| Formula | Case | Functional | Remark | Formation energy ΔEf with respect to 0.5 TiO2 + 0.5 SnO2, both in the rutile structure [meV per formula unit] |
|---|---|---|---|---|
| a (101) superlattice of rutile TiO2 and SnO2 | 1 and 1 cation planes in turn, stress-free | r2SCAN+rVV10 | not checked against measurements | 115.2 |